Calculated properties

RPBE//rev-vdW-DF2 predicts that Ta(CH3O)3(NH)(ads) → Ta(CH3O)3N(ads) + H(ads) on ε-TaN(10-11) (N termination) (remark: this method puts whole depositions too far uphill) has a reaction energy (each species adsorbed separately) of -0.96 eV.

RPBE//rev-vdW-DF2 predicts that COOH(a) → CO2(a) + H(a) on RhAl(110)-Al/Rh (remark: not checked against measurements) has a reaction energy (each species adsorbed separately) of 0.12 eV.

r²SCAN+rVV10 predicts that the reaction Si-O + HF → Si-F + H-O of one molecule with one Si-O bond in OSG network (SiCOH) of composition Si22C22O33H66 with as many CH3 groups as silicon atoms (at a typical Si–O–Si linkage of 148°, breaking bond 1.63 Å, target Si bonded to 3 O and 1 C, leaving O to 2 Si) (remark: this method missed its lab check on reaction energies; the glass is a bond-switching model) has a reaction energy (from the free gas and the empty glass, negative if favourable) of -0.35 eV.

r²SCAN+rVV10 gives the reaction O-H* + MoO2Br2 → O-MoO2Br* + HBr on TiN(111) + 1 ML O (next-layer N sites) + 1/3 ML H (on O) (A = 0.93 nm² per cell) (remark: not checked against measurements; a structure isn't fully relaxed) a reaction energy (from the separated reactants to the adsorbed products) of -0.32 eV, a reaction energy (from the separated reactants to the separated products) of -0.26 eV and a desorption energy of the gaseous product of 0.06 eV.

optB88-vdW//r²SCAN+rVV10 predicts that the reaction O-H* + RuCpEt(CO)2 → O-Ru(C5H5)(CO)2* + C2H6 (RuCpEt(CO)2 = dicarbonyl(cyclopentadienyl)(ethyl)ruthenium) on a-Al2O3 slab with 7.2 surface OH per nm² (A = 1.11 nm² per cell) (remark: not checked against measurements; one patch of a glass that a learned potential made; the slab has a lower form) has a reaction energy (from the separated reactants to the adsorbed products) of -1.18 eV, a reaction energy (from the separated reactants to the separated products) of -0.92 eV and a desorption energy of the gaseous product of 0.26 eV.

r²SCAN+rVV10//rev-vdW-DF2 gives the reaction CH2CHCCH2* → CH2CHCCH* + H* on Mo(110) (remark: not checked against measurements) a reaction energy (each species adsorbed separately) of -0.81 eV.

ωB97M-V//r²SCAN+rVV10 predicts that the reaction BuSH → SBu* + H* (by S-H scission, opening one of the surface's Si-N bonds; BuSH = butanethiol) on β-Si3N4(0001) with 6.0 OH/nm² and 6.0 NH/nm² (A = 1.50 nm² per cell) (remark: not checked against measurements; the slab has a lower form) has a reaction energy (from the separated reactants to the adsorbed products) of 1.06 eV.

RPBE//rev-vdW-DF2 predicts that the formation of Mo(HCl)(NH)Cl* from Mo(NH2)Cl2* on the Mo/N-terminated (001) surface of β-Mo2N (remark: this method puts whole depositions too far uphill) has a reaction energy (each species adsorbed separately) of 1.54 eV.

r²SCAN+rVV10//rev-vdW-DF2 predicts that breakdown of CH2NH2 already adsorbed on copper (111) into CH2* and NH2* (remark: not checked against measurements) has a reaction energy (each species adsorbed separately) of 0.31 eV.

RPBE//rev-vdW-DF2 predicts that the reaction Co(iPr-amd)2* + H* → Co(iPr-amd)* + HiPr-amd* on Co(0001) (HiPr-amd: N,N'-diisopropylacetamidine, iPr-amd: N,N'-diisopropylacetamidinate) (remark: this method puts whole depositions too far uphill) has a reaction energy (each species adsorbed separately) of -0.20 eV.

r²SCAN+rVV10//rev-vdW-DF2 gives the reaction chain-C6* → CCCCC* + C* on Si-terminated C54-TiSi2(111) (chain-C6: a chain of bare carbon atoms) (remark: not checked against measurements; the surface itself rearranges) a reaction energy (each species adsorbed separately) of -0.30 eV.

optB88-vdW//rev-vdW-DF2 gives CHNH2(a) → CHNH(a) + H(a) on CoSi(100)-Co/Si (remark: not checked against measurements) a reaction energy (each species adsorbed separately) of 0.19 eV.

r²SCAN+rVV10 predicts that the reaction Hf(NMe2)4 → HfC8H24N4(H)* (in which the surface's O-H bond parts, with what it took from the surface in brackets; Hf(NMe2)4 = tetrakis(dimethylamido)hafnium) at a full inhibitor layer of 1,2,4-triazole (bound by triazole + OH* → C2H2N3* + H2O; 4.2 per nm²), less one molecule per cell, on amorphous HfO2 with 6.7 OH per nm² (1.19 nm² cell) (remark: not checked against measurements; one patch of a glass that a learned potential made; other bonds change too) has a reaction energy (from the separated reactants to the adsorbed products) of -2.01 eV.

r²SCAN+rVV10 gives the reaction Sb (second layer) + Si (top layer) → Sb (top layer) + Si (second layer) (direct exchange between the top two layers; the two bonded atoms swap places directly, with no adatom or vacancy to help) on clean strained-Si (001) surface (2×1, +3.0% in-plane strain) (A = 2.51 nm² per surface cell) (remark: not checked against measurements; a bare dimer is flat rather than buckled in some state; its electronic state is in doubt; on this stretched face a flat dimer may be lower) a reaction energy of -1.04 eV.

RPBE//rev-vdW-DF2 gives the reaction Ti(N(CH3)2)3(Cp)* → Ti(CH3NCH2)(N(CH3)2)2(Cp)* + H* on Al-terminated γ-TiAl(110) (remark: this method puts whole depositions too far uphill) a reaction energy (each species adsorbed separately) of 0.33 eV.

RPBE//rev-vdW-DF2 gives ScCp2Cl* + AlI3* → ScCp2* + AlClI3* on the Al/Sc-terminated Al3Sc(111) surface (remark: this method puts whole depositions too far uphill) a reaction energy (each species adsorbed separately) of 1.02 eV.